* NaCl-type neptunium mononitride, neutral Np-site vacancy, 32-atom cell: DFT (PBEsol) (remark: doubtful) total spin magnetic moment of the cell 43.63 μ_B
* I6Mg2Mn, neutral Mn-site vacancy in a sheet, 36-atom cell: DFT (PBEsol) total spin magnetic moment of the cell 13 μ_B, largest local magnetic moment (spin contribution) 4.112 μ_B
* La2Cl5At (Pm), neutral At interstitial, 32-atom cell: r2SCAN meta-GGA total spin magnetic moment of the cell 1 μ_B, largest local magnetic moment (spin contribution) 0.499 μ_B
* ε-iron monosilicide, Sn dopant on a Fe site, 12.5% Sn: AK13 total spin magnetic moment of the cell 2.05 μ_B, largest local magnetic moment (spin contribution) 0.483 μ_B
* ordered Ga0.25Al0.75As (No. 160), neutral As-site vacancy (site 8 of 8), 48-atom cell: PBEsol+D3 (remark: doubtful: the moment doesn't fit the electron count, so bands are partly filled on this k-mesh) total spin magnetic moment of the cell 0.755 μ_B, largest local magnetic moment (spin contribution) 0.214 μ_B
* AgF6Rb2Sc (No. 148), Ti dopant on a Sc site, 1 in 4: DFT (PBEsol) total spin magnetic moment of the cell 0.926 μ_B, largest local magnetic moment (spin contribution) 0.698 μ_B
* CuAl2O4 (Fddd), Ge substituting for Cu, 1 in 4: HSE06 hybrid DFT total spin magnetic moment of the cell 1 μ_B
* Cd2OSe (No. 122), Cu dopant on a Cd site, 1 in 16: DFT (PBEsol) total spin magnetic moment of the cell 1.074 μ_B, largest local magnetic moment (spin contribution) 0.385 μ_B
* MnNi14Sn (P4/mmm), neutral Ni vacancy (site 2 of 5), 32-atom cell: HSE06 hybrid DFT (remark: doubtful: the cells may be in different spin or electronic states, so their differences needn't come from the stated change) total spin magnetic moment of the cell 28.12 μ_B, largest local magnetic moment (spin contribution) 4.054 μ_B
* low-pressure magnesium boronitride, Hf dopant on a Mg site (3-fold site), 1 in 18: r2SCAN meta-GGA (remark: doubtful) total spin magnetic moment of the cell 0.250 μ_B, largest local magnetic moment (spin contribution) 0.034 μ_B
* W2Mo2STe7 (P3m1), neutral Te vacancy (site 5 of 7), 36-atom cell: r2SCAN+rVV10 total spin magnetic moment of the cell 2.004 μ_B, largest local magnetic moment (spin contribution) 0.643 μ_B
* monoclinic aluminium niobate, Sn dopant on an Al site, 1 in 6: DFT (PBEsol) (remark: doubtful: the moment doesn't fit the electron count, so bands are partly filled on this k-mesh) total spin magnetic moment of the cell 0.558 μ_B, largest local magnetic moment (spin contribution) 0.096 μ_B
* 3R beta-CCuNS (No. 160), vanadium dopant on a Cu site, 25% V: DFT (PBEsol) total spin magnetic moment of the cell 4 μ_B, largest local magnetic moment (spin contribution) 2.154 μ_B
* copper(II) chromite (No. 227), neutral interstitial H atom, 28-atom cell: HSEsol (remark: doubtful) total spin magnetic moment of the cell 21 μ_B, largest local magnetic moment (spin contribution) 2.867 μ_B
* chalcopyrite cadmium tin diarsenide, In dopant on a Sn site, 1 in 8: DFT (PBEsol) (remark: doubtful) total spin magnetic moment of the cell 0.347 μ_B, largest local magnetic moment (spin contribution) 0.029 μ_B
* GeSi2 (P63/mmc), Mg substituting for Si (next to 4 Si), 1 in 24: r2SCAN meta-GGA (remark: doubtful: the moment doesn't fit the electron count, so bands are partly filled on this k-mesh) total spin magnetic moment of the cell 0.623 μ_B, largest local magnetic moment (spin contribution) 0.054 μ_B
* M'-type gadolinium orthotantalate, C dopant on an O site (3-fold site), 12.5% C: optB88-vdW+U+SOC total spin magnetic moment of the cell 15.9 μ_B, largest local magnetic moment (spin contribution) 6.837 μ_B, largest magnitude of the atomic orbital moment μ_L 0.008 μ_B
* CsLaPbF6 (P3), neutral F vacancy (8-fold site), 27-atom cell: r2SCAN+rVV10 total spin magnetic moment of the cell 1 μ_B, largest local magnetic moment (spin contribution) 0.117 μ_B
* FeGeRuTi (No. 216), neutral Ti-site vacancy, 32-atom cell: r2SCAN meta-GGA (remark: doubtful) total spin magnetic moment of the cell 4.094 μ_B, largest local magnetic moment (spin contribution) 2.039 μ_B
* B2Ga2O7Sr (No. 63), N dopant on an O site (site 4 of 4), 7.14% N: DFT (PBEsol) total spin magnetic moment of the cell 1 μ_B, largest local magnetic moment (spin contribution) 0.442 μ_B
* GeMg2N4Sn (No. 7), Cu dopant on a Mg site (site 1 of 2), 12.5% Cu: DFT (PBEsol) total spin magnetic moment of the cell 0.999 μ_B, largest local magnetic moment (spin contribution) 0.455 μ_B
* PdRb2SSe (No. 36), neutral Rb-site vacancy (9-fold site), 30-atom cell: SCAN+rVV10 (remark: doubtful) total spin magnetic moment of the cell 1.004 μ_B
* ScAl3N4 (Amm2), C substituting for N (next to 4 Al), 1 in 32: PBEsol+SOC total spin magnetic moment of the cell 0.999 μ_B, largest local magnetic moment (spin contribution) 0.287 μ_B, largest magnitude of the atomic orbital moment μ_L 0.001 μ_B
* Al4Ga2P3Sb3 (No. 115), neutral P-on-Al antisite defect (site 1 of 2), 24-atom cell: r2SCAN meta-GGA total spin magnetic moment of the cell 0.000 μ_B, largest local magnetic moment (spin contribution) 0.000 μ_B